r2SCAN gives BeCu2SnTe4 in I-4 (-0.8% uniaxial strain along [100]) an E(ε) − E(0) of 0.264 meV/atom and a uniaxial stress (tension positive) of -0.388 GPa.

PET-OMAD-S+D3(BJ) (machine-learned potential) gives InGa3Te3S in P3m1 (+1% biaxial strain in the (0001) plane) an E(ε) − E(0) of 1.520 meV/atom and a half-trace of the in-plane stress tensor (compression negative) of 0.875 GPa.

GFN1-xTB (tight binding) gives anatase (titanium(IV) oxide) (uniaxial [100] strain of +0.75%) an E(ε) − E(0) of 0.158 meV/atom and a uniaxial stress (tension positive) of 0.769 GPa.

PBEsol predicts that Al<sub>3</sub>NPAs in P3m1 ((11-20) biaxial strain, ε = -0.5%) has an E(ε) − E(0) of 0.446 meV/atom and a half-trace of the in-plane stress tensor (compression negative) of -0.872 GPa.

PBEsol+U gives anti-ReO3 tricopper nitride ((110) biaxial strain, ε = +2.4%) an E(ε) − E(0) of 7.464 meV/atom and a half-trace of the in-plane stress tensor (compression negative) of 3.521 GPa.

r2SCAN+D3(BJ) gives Hf<sub>2</sub>TiSe<sub>6</sub> in R-3 ((0001) biaxial strain, ε = -1.5%) an E(ε) − E(0) of 5.149 meV/atom and a half-trace of the in-plane stress tensor (compression negative) of -2.301 GPa.

PBEsol0 predicts that cubic titanium disulphide ((110) biaxial strain, ε = -2.25%) has an E(ε) − E(0) of 8.640 meV/atom and a half-trace of the in-plane stress tensor (compression negative) of -3.223 GPa.

r2SCAN gives zircon-type lutetium vanadate in I4<sub>1</sub>/amd (uniaxial [001] strain of +2.4%) an E(ε) − E(0) of 5.749 meV/atom and a uniaxial stress (tension positive) of 5.859 GPa.

PET-OMat-S (machine-learned potential) gives Mg<sub>4</sub>SSe<sub>2</sub>Te in P-4m2 (+1.6% uniaxial deformation along [110], cell otherwise fixed) an E(ε) − E(0) of 1.315 meV/atom and a uniaxial stress (tension positive) of 0.941 GPa.

BEEF-vdW predicts that RbKCaH<sub>4</sub> in I4mm (sheared by +1.8% between the [001] and [100] axes) has an E(ε) − E(0) of 0.258 meV/atom and a shear stress of 0.215 GPa.

r2SCAN gives MgZn<sub>4</sub>S<sub>3</sub>Te<sub>2</sub> in Imm2 (uniaxial [100] strain of -1%) an E(ε) − E(0) of 0.577 meV/atom and a uniaxial stress (tension positive) of -0.789 GPa.

PET-OMat-S (machine-learned potential) gives Ni2In-type MnCoGe ((10-10) biaxial strain, ε = +2.4%) an E(ε) − E(0) of 9.523 meV/atom and a half-trace of the in-plane stress tensor (compression negative) of 4.911 GPa.